First-principles data

Nb4SnC2S (P-6m2), (11-20) surface, 6.5 Å film; HSE06 hybrid DFT; electron work function: 3.9 eV
orthorhombic ruthenium dinitride (001) (Pnnm), 4.0-Å-thick slab; WC; electron work function: 3.7 eV
beta-H₂CoO₂, two-dimensional crystal, 2 ML; DFT-LDA; electron work function: 2.0 eV
hexagonal CuMgAs (101̄0) (P6₃mc), 14.2-Å-thick slab; vdW-DF; electron work function: 4.5 eV
Cu₂RhSc₃, (101̄0)-oriented film, ≈8-Å-thick layer, film plane {211} in the underlying cubic frame, outermost Cu exchanged for Ni; HISS+SOC; electron work function: 3.2 eV
tetragonal NiPt₃Fe₂ (110) (P4/mmm), 5.7-Å-thick slab; DFT (PBEsol); electron work function: 5.2 eV
tetragonal NiMo₄Ta₅ (101) (P4/mmm), 9.4-Å-thick slab; vdW-DF-cx; electron work function: 3.8 eV
monoclinic Sc₆Sb₃AsSe₂ (010) (C2/m), 17.7-Å-thick slab; TASK; electron work function: 3.2 eV